Calculated properties

At the r2SCAN+rVV10 level, the (010) surface of BiGaO3 [Pcca] shows an ionization potential of 4.9 eV.
According to r2SCAN, a CdInAlO4(112) slab [Cmcm, No. 63] has an ionization potential of 6.4 eV.
According to r2SCAN+rVV10, a Cu2ZnSiTe2Se2(100) slab [C2, No. 5] has an ionization potential of 4.8 eV.
At the r2SCAN level, an AgVOF4(001) slab [P2_1/c, No. 14] shows an ionization potential of 7.4 eV.
According to r2SCAN+rVV10, an ordered Hg0.75Cd0.25S(001) slab [I-42m, No. 121] has an ionization potential of 5.8 eV.
At the r2SCAN level, a LiAlTiO4(001) slab [P4_322, No. 95] shows an ionization potential of 6.4 eV.
At the r2SCAN+rVV10 level, a ZnB2C8N8(0001) slab [P-3m1, No. 164] shows an ionization potential of 10.1 eV.
At the r2SCAN level, a Sr2ThO4(010) slab [Pbam, No. 55] shows an ionization potential of 4.2 eV.
At the r2SCAN level, a Mg2CdWO6(10-1) slab [P2_1, No. 4] shows an ionization potential of 7.0 eV.
At the r2SCAN level, a PaSbO5(011) slab [Cmce, No. 64] shows an ionization potential of 6.4 eV.
At the r2SCAN level, a (10-1) slab of two-layer pseudowollastonite (CaSiO3) [C2/c, No. 15] shows an ionization potential of 7.1 eV.
According to r2SCAN+U, a Sn3WO6(001) slab [C2/c, No. 15] has an ionization potential of 6.2 eV.
At the r2SCAN level, a Bi2O3(110) slab [Pccn, No. 56] shows an ionization potential of 5.3 eV.
At the r2SCAN level, a ZnSb2O6(110) slab [P4_2/mnm, No. 136] shows an ionization potential of 7.6 eV.
At the r2SCAN+rVV10 level, an InAlO3(10-10) slab [P6_3/mmc, No. 194] shows an ionization potential of 5.8 eV.
According to r2SCAN, a GaSiO3(110) slab [I4_1/a, No. 88] has an ionization potential of 5.7 eV.
According to r2SCAN, a Cs2Sn2O3(100) slab [Pnma, No. 62] has an ionization potential of 3.6 eV.
At the r2SCAN level, an Ag4In3Al(SeO4)8(20-1) slab [C2/m, No. 12] shows an ionization potential of 6.2 eV.
At the r2SCAN+rVV10 level, the (101) surface of RbCdCl3 [Pnma] shows an ionization potential of 6.8 eV.
At the r2SCAN level, a MgBeSe2(102) slab [I-42d, No. 122] shows an ionization potential of 6.3 eV.
According to r2SCAN+rVV10, the (010) surface of ZnGaSbTe [Pmn21] has an ionization potential of 4.8 eV.
According to r2SCAN, a CuMgVO4(010) slab [Cmcm, No. 63] has an ionization potential of 5.9 eV.
According to r2SCAN+rVV10, a CaGa2Te4(011) slab [Cccm, No. 66] has an ionization potential of 5.8 eV.
According to r2SCAN+U+rVV10, the (11-1) surface of K3MoCl6 [P21/c] has an ionization potential of 5.4 eV.